DFT results

Within revTPSS, orthorhombic Pb3SSe2(0 0 1) (space group Immm) (thickness t = 12.8 Å) is found to have an electron affinity of 3.67 eV.
Within HSE06@PBE, wurtzite aluminium arsenide(10-10) (space group P63mc) (thickness t = 17.4 Å) is found to have an electron affinity of 3.52 eV. Experiment gives AlAs (F-43m) an electron affinity of 3.5 eV (300 K).
Within GGA-PBE, monoclinic Ga4AlAs5(0 1 0) (space group Cm) (thickness t = 4.1 Å) is found to have an electron affinity of 3.68 eV.
orthorhombic TiWO5(1 0 0) (space group Pmn21) (thickness t = 5.7 Å) was studied in HSE03, where its electron affinity equals 5.11 eV.
Within rev-vdW-DF2, a sheet of WMoTe4 (space group C2/m) (1 layer) is found to have an electron affinity of 3.89 eV.
The (100) surface of tetragonal WO3 (space group P4/ncc) (10.5 Å film) was studied in HSE06, where its electron affinity equals 6.96 eV. In experiments on WO3 (P21/c), the electron affinity is 6.4 eV.
Within HSE06@PBE, a slab model of the (11-20) surface of GaAlN2 (approximately 8 Å thick, with In on the outermost Al sites) is found to have an electron affinity of 3.77 eV.
Within rev-vdW-DF2, an ultrathin sheet of rhombohedral calcium dichloride (space group R-3m) (3-layer stack) is found to have an electron affinity of 2.76 eV.